Simulation summary

* CdHg3Zn3Te7 (space group R3m), +1.2% biaxial strain in the (0001) plane: r²SCAN lattice constant a 4.556 Å, lattice constant c 76.99 Å, density 6.492 g/cm³, mean distance to the nearest neighbour 2.736 Å, shortest distance from Cd to its first shell of neighbours 2.818 Å, longest distance from Cd to its first shell of neighbours 2.824 Å